crystal  system  functional  remark  ΔE<sub>IS</sub> vs. DB⁰ + H<sub>2</sub>S(g) [eV]  final-state energy relative to the isolated neutral dangling bond and gas-phase H<sub>2</sub>S [eV]
a Ga dangling bond (backed by three N) near the interface of SiO2 on the polar faces of Al0.25Ga0.75N  0.6 Å into the Al0.25Ga0.75N from interface 1, the metal face, (0001), of Al0.25Ga0.75N against SiO2, total charge 0, reaction: among the atoms of Ga• + H2S, a step that breaks Ga-O and S-H and forms Al-S, Ga-O and O-H  r2SCAN+rVV10  one path at one site in one model; not checked against measurements  -0.71  -0.87